wurtzite zinc monoxide (P6$_3$mc), copper–nitrogen defect pair (Cu$_\text{Zn}$–N$_\text{O}$), charge +2, spin 1, about Cs symmetry, nucleus: Zn with 3 O at 1.95 Å and 1 N at 2.13 Å, 2.13 Å from the atom with the most spin by DFT-HSE06 (remark: the isotropic part lacks core polarization) => principal component of A(⁶⁷Zn) with the smallest absolute value 2.24 MHz, intermediate-magnitude principal value of the ⁶⁷Zn hyperfine tensor 3.49 MHz, ⁶⁷Zn principal hyperfine coupling constant (largest in magnitude) 6.24 MHz
indium gallium zinc oxide (P2/m), manganese at the gallium position (Mn$_\text{Ga}$), Ga and Zn ordered in rows, charge 0, spin 2, about Cs symmetry, nucleus: Zn with 4 O at 1.97 to 2.03 Å, 3.13 Å from the atom with the most spin, mean of 2 alike by DFT-HSE06 (remark: the isotropic part lacks core polarization) => principal component of A(⁶⁷Zn) with the smallest absolute value 1.71 MHz, intermediate-magnitude principal value of the ⁶⁷Zn hyperfine tensor 1.74 MHz, ⁶⁷Zn principal hyperfine coupling constant (largest in magnitude) 2.26 MHz
diamond cubic elemental silicon (Fd$\bar{3}$m), zinc–zinc defect pair (Zn$_\text{Si}$–Zn$_\text{Si}$), charge +1, spin 1/2, about C2h symmetry, nucleus: Zn with 3 Si at 2.37 to 2.41 Å and 1 Zn at 2.77 Å, part of the defect, 2.37 Å from the atom with the most spin, mean of 2 alike by DFT-HSE06 (remark: probably depends on the cell's size; sensitive to the k-mesh; the isotropic part lacks core polarization) => principal component of A(⁶⁷Zn) with the smallest absolute value -6.29 MHz, intermediate-magnitude principal value of the ⁶⁷Zn hyperfine tensor -20.5 MHz, ⁶⁷Zn principal hyperfine coupling constant (largest in magnitude) -23.1 MHz